{"compound": "rhombohedral Ba4GeSi", "space_group": "R-3m", "system": "(11-20) face, 8.3 Å slab", "method": "hybrid DFT (HSE06)", "WF [eV]": 2.64}
{"compound": "Nb3WC4", "space_group": "R-3m", "method": "WC", "remark": "doubtful: it includes the strain energy of another functional's geometry", "E_form [eV atom⁻¹]": -0.48}